{"compound": "hydroxylated α-cristobalite SiO2(101) (single silanols, 4.9 OH/nm²)", "system": "band of the Hf-O stretch of OH bonded to Hf and O (mixed with the skeletal bend at O bonded to Hf and O; one mode per cell) at the reacting site after the step O-HfCl3* + H2O2 → O-HfCl2(OOH)* + HCl (earlier: HfCl4 binds at O-H and loses Cl as HCl), 1.6 nm² supercell", "method": "r²SCAN+rVV10", "remark": "the product may have lower forms", "mean length of the stretching bonds [Å]": 2.252, "Cartesian force constant between the bond's two atoms (along the bond) [eV/Å²]": 4.6}